Computed values

HSE06 on r²SCAN geometries predicts that an O atom (bonded to 2 In, 1 Ga and 1 Zn; 3.85 Å from the defect) at interstitial H (charge +1; as a hydroxyl; nearest metals Zn at 2.5 Å, Zn at 2.5 Å, Zn at 2.5 Å, Ga at 3.2 Å and Ga at 3.2 Å) in a-In–Ga–Zn–O with cation ratio In:Ga:Zn = 1:2:1 (remark: such values missed their lab check; a learned potential made the glass; the sign means little, as η is near 1) has a C_Q (e²qQ/h) of ¹⁷O of 1.93 MHz.

r2SCAN gives an O atom (bonded to 3 In and 1 Zn; 3.29 Å from the defect) at interstitial H (charge -1; as H on metal; nearest metals Zn at 1.8 Å, In at 1.9 Å, Zn at 2.0 Å, Zn at 3.0 Å and In at 3.1 Å) in amorphous In-Zn oxide (In:Zn = 1:1) (remark: such values missed their lab check; a learned potential made the glass; it may ionize in a larger cell; usually not the lowest form at this charge) a C_Q (e²qQ/h) of ¹⁷O of -2.26 MHz and an EFG asymmetry parameter η of 0.30.

r2SCAN gives an O atom (bonded to 4 In; 3.38 Å from the defect) at interstitial H (charge -1; as H on metal; nearest metals In at 1.8 Å, In at 1.9 Å, Zn at 3.1 Å, In at 3.3 Å and Ga at 3.3 Å) in a-In–Ga–Zn–O with cation ratio In:Ga:Zn = 4:1:1 (remark: such values missed their lab check; a learned potential made the glass; usually not the lowest form at this charge; the sign means little, as η is near 1) a C_Q (e²qQ/h) of ¹⁷O of -2.34 MHz and an EFG asymmetry parameter η of 0.93.

HSE06 on r²SCAN geometries predicts that an O atom (bonded to 3 In and 1 Zn; 3.22 Å from the defect) at interstitial H (charge +1; as a hydroxyl; nearest metals Ga at 2.5 Å, Ga at 2.5 Å, In at 2.7 Å, In at 2.7 Å and In at 3.0 Å) in a-InGaZnO4 (cooling rate 3 K/ps) (remark: such values missed their lab check; a learned potential made the glass; the sign means little, as η is near 1) has a C_Q (e²qQ/h) of ¹⁷O of 2.74 MHz.

r2SCAN predicts that an O atom (bonded to 2 Ga and 1 Zn; 3.50 Å from the defect) at interstitial H (charge +1; as a hydroxyl; nearest metals Ga at 2.5 Å, Zn at 2.6 Å, Ga at 2.8 Å, Ga at 3.4 Å and Zn at 3.5 Å) in non-crystalline Ga-Zn oxide of metal composition Ga:Zn = 5:1 (remark: such values missed their lab check; a learned potential made the glass; includes a lasting rearrangement of the glass) has a C_Q (e²qQ/h) of ¹⁷O of -4.89 MHz and an EFG asymmetry parameter η of 0.79.

HSE06 on r²SCAN geometries gives an O atom (bonded to 2 Ga and 1 Zn at 1.81 to 2.02 Å) in a-In–Ga–Zn–O with cation ratio In:Ga:Zn = 1:3:6 (quenched, defect-free, sample ID 1) (remark: such values missed their lab check; a learned potential made the glass; the sign means little, as η is near 1) a C_Q (e²qQ/h) of ¹⁷O of -4.27 MHz.

LAK on r²SCAN geometries predicts that an O atom (bonded to 2 Ga and 1 Zn; 3.62 Å from the defect) at an O vacancy holding two H (charge +2; as one H on metal and a hydroxyl; the missing O was bonded to 2 Ga and 1 Zn; nearest metals Ga at 1.9 Å, Ga at 2.0 Å, Zn at 2.9 Å, Ga at 3.3 Å and Ga at 3.3 Å) in a-In–Ga–Zn–O with cation ratio In:Ga:Zn = 1:3:2 (remark: such values missed their lab check; a learned potential made the glass) has a C_Q (e²qQ/h) of ¹⁷O of 5.54 MHz.

r2SCAN predicts that an O atom (bonded to 1 In and 2 Zn at 1.93 to 2.08 Å) in non-crystalline In-Zn oxide of metal composition In:Zn = 1:5 (quenched, defect-free, sample ID 1) (remark: such values missed their lab check; a learned potential made the glass; the sign means little, as η is near 1) has a C_Q (e²qQ/h) of ¹⁷O of 4.73 MHz and an EFG asymmetry parameter η of 1.

LAK on r²SCAN geometries gives an O atom (bonded to 3 In and 1 Zn; 3.14 Å from the defect) at an O vacancy (charge 0; the missing O was bonded to 2 In and 2 Zn; nearest metals In at 1.8 Å, In at 2.2 Å, Zn at 2.4 Å, Zn at 3.0 Å and Zn at 3.4 Å) in a-In–Ga–Zn–O with cation ratio In:Ga:Zn = 1:1:4 (remark: such values missed their lab check; a learned potential made the glass; it may ionize in a larger cell) a C_Q (e²qQ/h) of ¹⁷O of 2.51 MHz.

LAK on r²SCAN geometries predicts that an O atom (bonded to 4 In; 3.57 Å from the defect) at interstitial H (charge +1; as a hydroxyl; nearest metals Zn at 2.3 Å, Zn at 2.6 Å, In at 2.6 Å, In at 2.6 Å and Ga at 2.8 Å) in a-In–Ga–Zn–O with cation ratio In:Ga:Zn = 5:1:3 (remark: such values missed their lab check; a learned potential made the glass; the sign means little, as η is near 1) has a C_Q (e²qQ/h) of ¹⁷O of 2.44 MHz.

r²SCAN with semicore states predicts that an O atom (bonded to 2 In and 1 Ga at 1.83 to 2.21 Å) in a-In–Ga–Zn–O with cation ratio In:Ga:Zn = 2:2:1 (quenched, defect-free, sample ID 2) (remark: such values missed their lab check; a learned potential made the glass) has a C_Q (e²qQ/h) of ¹⁷O of 5.38 MHz.

r2SCAN predicts that an O atom (bonded to 1 In and 2 Zn at 1.89 to 2.06 Å) in a-In–Ga–Zn–O with cation ratio In:Ga:Zn = 3:1:2 (quenched, defect-free, sample ID 1) (remark: such values missed their lab check; a learned potential made the glass) has a C_Q (e²qQ/h) of ¹⁷O of 4.50 MHz and an EFG asymmetry parameter η of 0.68.

LAK on r²SCAN geometries predicts that an O atom (bonded to 3 In and 1 Zn; 2.58 Å from the defect) at an O vacancy holding one H (charge +1; as H on metal; the missing O was bonded to 1 In, 1 Ga and 1 Zn; nearest metals Zn at 1.8 Å, Ga at 2.0 Å, In at 2.7 Å, Zn at 3.3 Å and Zn at 3.4 Å) in a-In–Ga–Zn–O with cation ratio In:Ga:Zn = 5:1:6 (remark: such values missed their lab check; a learned potential made the glass) has a C_Q (e²qQ/h) of ¹⁷O of -1.25 MHz.

LAK on r²SCAN geometries gives an O atom (bonded to 3 Ga; 3.63 Å from the defect) at an O vacancy (charge +2; the missing O was bonded to 3 In and 1 Ga; nearest metals Ga at 2.1 Å, In at 2.4 Å, In at 2.6 Å, Ga at 3.2 Å and In at 3.3 Å) in non-crystalline In-Ga oxide of metal composition In:Ga = 2:1 (remark: such values missed their lab check; a learned potential made the glass) a C_Q (e²qQ/h) of ¹⁷O of 5.72 MHz.

r2SCAN predicts that an O atom (bonded to 3 In and 1 Ga; 2.54 Å from the defect) at an O vacancy holding one H (charge +1; as H on metal; the missing O was bonded to 3 In; nearest metals In at 2.1 Å, In at 2.2 Å, In at 2.4 Å, In at 3.1 Å and In at 3.2 Å) in amorphous In-Ga-Zn oxide (In:Ga:Zn = 4:2:3) (remark: such values missed their lab check; a learned potential made the glass) has a C_Q (e²qQ/h) of ¹⁷O of -2.12 MHz and an EFG asymmetry parameter η of 0.45.

LAK on r²SCAN geometries predicts that an O atom (bonded to 2 In and 2 Zn; 3.42 Å from the defect) at interstitial H (charge -1; as a hydroxyl; nearest metals Zn at 2.5 Å, Ga at 2.8 Å, In at 2.8 Å, In at 3.0 Å and In at 3.0 Å) in a-In–Ga–Zn–O with cation ratio In:Ga:Zn = 2:1:1 (remark: such values missed their lab check; a learned potential made the glass; it may ionize in a larger cell; metals trap two of the electrons, and in HSE06 such forms are almost never as stable as charge +1) has a C_Q (e²qQ/h) of ¹⁷O of -1.37 MHz.